| crystal | case | theory | atomic-sphere magnetic moment of the MoCl group at t = 14.59 fs [μB] | atomic-sphere magnetic moment of the MoCl group at t = 30 fs [μB] | atomic-sphere magnetic moment of the MoCl group at t = 44.56 fs [μB] | atomic-sphere magnetic moment of the MoCl group at t = 67.12 fs [μB] | atomic-sphere magnetic moment of the MoCl group at t = 88.94 fs [μB] | atomic-sphere magnetic moment of the MoCl group at t = 115.12 fs [μB] |
|---|---|---|---|---|---|---|---|---|
| initially bare Mo(110), then modified (added Cl: 7.2 per nm²) | recoil ejection of MoCl from the surface, kick along the outward normal to the group MoCl as a whole with ligands that it shared with its neighbours, which has 10 Mo-Mo, 1 Mo-Cl and 2 Cl-Mo bonds to the surface and whose Mo lies 1.90 Å below the highest atom, 0.84 nm² cell at 0 K, one trajectory after a recoil of 10.42 eV | r²SCAN molecular dynamics | 0.00 | 1.66 | 2.65 | 3.23 | 3.54 | 3.83 |